Calculated properties

When Ga2IrZr5 in #139 is calculated with DFT (PBEsol), the lowest optical phonon frequency at Γ (imaginary shown as negative) is 101.2 cm^-1.

We ran DFT (PBEsol) on triclinic CaGe2O5 (-2.25% biaxial strain in the (001) plane, other dimensions held) and found that its theoretical lowest direct band-gap energy E_dir is 3.064 eV.